{"formula": "intermediate formed when VCl4 undergoes gas-phase ligand exchange with AlI3 to yield VCl3I and AlClI2", "case": "doublet, with both the old and the new bonds, off the path", "xc": "ωB97X-D3(BJ)", "entropy at 298 K and 1 bar relative to the separated reactants [J/(mol K)]": -161.6, "total Hirshfeld charge on the first reactant's atoms [e]": 0.04, "net spin population on the first reactant's atoms": 0.99}
{"formula": "gas-phase reactant complex of RuOF4 + CH3CH(CH3)OH -> RuO(CH3CH(CH3)O)F3 + HF (protolysis)", "case": "singlet state", "xc": "ωB97X-D3(BJ)", "entropy at 298 K and 1 bar relative to the separated reactants [J/(mol K)]": -164.5, "total Hirshfeld charge on the first reactant's atoms [e]": -0.15}
{"formula": "reactant complex of the gas-phase abstraction Ni(EtCp)2 + CH3 → Ni(cyclo[C(CH2CH2)CHCHCHCH])(EtCp) + CH4", "case": "doublet spin state", "xc": "ωB97X-D3(BJ)", "entropy at 298 K and 1 bar relative to the separated reactants [J/(mol K)]": -163.6, "Ni-C distance (additional bond between the two reactants) [Å]": 1.93, "Ni-C Mayer bond order (additional bond between the two reactants)": 1.01, "total Hirshfeld charge on the first reactant's atoms [e]": 0.09, "net spin population on the first reactant's atoms": 1.08}
{"formula": "post-reaction complex of the gas-phase protolysis Ta(CH3O)5 + HI → Ta(CH3O)4I + CH3OH", "case": "singlet state", "xc": "ωB97X-D3(BJ)", "entropy at 298 K and 1 bar relative to the separated reactants [J/(mol K)]": -153.6, "total Hirshfeld charge on the first reactant's atoms [e]": 0.11}
{"formula": "initial complex of RhF6 with BCl3 on the gas-phase ligand-exchange pathway to RhClF5 + BCl2F", "case": "spin multiplicity 4", "xc": "ωB97X-D3(BJ)", "entropy at 298 K and 1 bar relative to the separated reactants [J/(mol K)]": -134.8, "total Hirshfeld charge on the first reactant's atoms [e]": -0.30, "net spin population on the first reactant's atoms": 2.00}
{"formula": "initial complex of RhHCl2 with AlH3 on the gas-phase ligand-exchange pathway to RhH2Cl + AlH2Cl", "case": "in the S = 1 spin state", "xc": "ωB97X-D3(BJ)", "entropy at 298 K and 1 bar relative to the separated reactants [J/(mol K)]": -144.9, "Rh-Al distance (additional bond between the two reactants) [Å]": 2.51, "Rh-Al Mayer bond order (additional bond between the two reactants)": 0.57, "H-Al distance (additional bond between the two reactants) [Å]": 2.09, "H-Al Mayer bond order (additional bond between the two reactants)": 0.15, "total Hirshfeld charge on the first reactant's atoms [e]": -0.02}
{"formula": "reactant-side complex in the gas-phase protolytic ligand exchange ReCl5 + HN(CH3)2 → Re(N(CH3)2)Cl4 + HCl", "case": "in the S = 1 spin state", "xc": "ωB97X-D3(BJ) (ωB97X-V for some structures)", "entropy at 298 K and 1 bar relative to the separated reactants [J/(mol K)]": -171.3}
{"formula": "prereaction complex for gas-phase formation of Al(CH3O)2F and HF from Al(CH3O)F2 and CH3OH by protonolysis", "case": "singlet state", "xc": "ωB97X-D3(BJ)", "entropy at 298 K and 1 bar relative to the separated reactants [J/(mol K)]": -155.2, "total Hirshfeld charge on the first reactant's atoms [e]": -0.33}
{"formula": "product complex of the gas-phase protolysis Ru(dmpd)2 + HI → Ru(dmpd)I + Hdmpd", "case": "singlet; Hdmpd: 2,4-dimethyl-1,3-pentadiene, dmpd: 2,4-dimethylpentadienyl", "xc": "ωB97X-D3(BJ)", "entropy at 298 K and 1 bar relative to the separated reactants [J/(mol K)]": -142.6, "total Hirshfeld charge on the first reactant's atoms [e]": 0.24}
{"formula": "post-reaction complex of the gas-phase protolysis TaF5 + HBr → TaBrF4 + HF", "case": "singlet state", "xc": "ωB97X-D3(BJ)", "entropy at 298 K and 1 bar relative to the separated reactants [J/(mol K)]": -124.4, "total Hirshfeld charge on the first reactant's atoms [e]": -0.05}
{"formula": "reactant complex of the gas-phase reaction MoCp2 + Si(OOH)(OSiH3)3 → MoH(OOSi(OSiH3)3)Cp2", "case": "triplet; second reactant: a molecular model of a hydroperoxide; surface modeled: silica", "xc": "ωB97X-D3(BJ)", "entropy at 298 K and 1 bar relative to the separated reactants [J/(mol K)]": -184.7, "total Hirshfeld charge on the first reactant's atoms [e]": 0.09, "net spin population on the first reactant's atoms": 1.96}
{"formula": "post-reactive complex for SiCl3CH3 + Al(CH3)3 → SiCl2(CH3)2 + Al(CH3)2Cl (ligand exchange, gas phase)", "case": "singlet state", "xc": "ωB97X-D3(BJ)", "entropy at 298 K and 1 bar relative to the separated reactants [J/(mol K)]": -161.3, "Cl-Al distance (additional bond between the two reactants) [Å]": 2.54, "Cl-Al Mayer bond order (additional bond between the two reactants)": 0.35, "total Hirshfeld charge on the first reactant's atoms [e]": -0.01}
{"formula": "reactant complex of the gas-phase protolysis Pt(CH3)2(cod) + CH3CH2OH → Pt(CH3CH2O)(CH3)(cod) + CH4", "case": "singlet; cod: 1,5-cyclooctadiene", "xc": "ωB97X-D3(BJ)", "entropy at 298 K and 1 bar relative to the separated reactants [J/(mol K)]": -154.1, "total Hirshfeld charge on the first reactant's atoms [e]": 0.05}
{"formula": "intermediate formed when GaH(CH3)2 undergoes gas-phase ligand exchange with BH3 to yield GaH2(CH3) and BH2CH3", "case": "spin multiplicity 1, containing both the breaking and the forming bonds", "xc": "ωB97X-D3(BJ)", "entropy at 298 K and 1 bar relative to the separated reactants [J/(mol K)]": -156.6, "Ga-B distance (additional bond between the two reactants) [Å]": 2.22, "Ga-B Mayer bond order (additional bond between the two reactants)": 0.31, "total Hirshfeld charge on the first reactant's atoms [e]": 0.24}
{"formula": "an intermediate of the gas-phase oxidative addition Rh(EtCp) + H2S → RhH(EtCp)(SH)", "case": "triplet, with both the old and the new bonds", "xc": "ωB97X-D3(BJ)", "entropy at 298 K and 1 bar relative to the separated reactants [J/(mol K)]": -147.2, "total Hirshfeld charge on the first reactant's atoms [e]": -0.03, "net spin population on the first reactant's atoms": 1.87}